Calculated properties

formula; system; functional; remark; backward barrier [eV]
O vacancy near the o-Hf0.5Zr0.5O2(100)/a-SiO2 interface; 0.3 Å into the orthorhombic Hf0.5Zr0.5O2 from interface 1, total charge 0, reaction: the O vacancy + H2 → 2 H on its cations; r2SCAN; "one path at one site in one model; the bonds that change differ from those named; not checked against measurements"; 1.72